We ran r²SCAN on an O atom (bonded to 1 Ga and 2 Zn; to 1 In, 1 Ga and 2 Zn without the defect; 2.66 Å from the defect) at an O vacancy holding one H (charge -1; as H on metal; the missing O was bonded to 2 In and 2 Ga; nearest metals Ga at 1.8 Å, Ga at 2.3 Å, In at 2.5 Å, Zn at 3.4 Å and In at 3.5 Å) in a-InGaZnO4 (cooling rate 270 K/ps) (remark: such values missed their lab check; a learned potential made the glass; the structure isn't a minimum in HSE06; it may ionize in a larger cell; metals trap two of the electrons, and in HSE06 such forms are almost never as stable as charge +1; includes a lasting rearrangement of the glass; the sign means little, as η is near 1) and found that its ¹⁷O quadrupolar coupling constant C_Q is 5.35 MHz and its quadrupolar asymmetry parameter η_Q is 0.97.